Simulation summary

Formula	System	Theory	Remark	Internuclear distance of the carbon-hydrogen bond [Å]	Bonded C–C distance [Å]	Vertical distance above the highest heavy atom of the adsorbate-free surface [Å]
hydroxylated monoclinic HfO2(-111), with 2.3 terminal OH and 2.3 bridging OH per nm²	C atom (in C6H14O3V; bonded to 3 H and C; one of 4 alike) of the adsorbed product of the step O-H* + VO(OiPr)3 → O-VO(OiPr)2* + iPrOH, coverage 0.76 per nm²	r2SCAN+rVV10	the product may have lower forms	1.09	1.51	2.1
α-cristobalite SiO2(101) surface with 4.9 single silanol groups per nm²	C atom (in a molecule with no bond to the surface; bonded to 3 H and C; one of 3 alike) of intact adsorbed B(OEt)3, surface concentration Γ = 0.61 nm⁻²	r2SCAN+rVV10	-	1.09	1.51	1.8